Computed values

HSE06 hybrid DFT gives AgMg₂GaS₄ (I4̄2m, #121) a theoretical band gap Eg of 3.27 eV.
r2SCAN meta-GGA predicts that the (332) surface of tetragonal Mn2B (I4/mcm) has an E_vac − EF of 4.46 eV.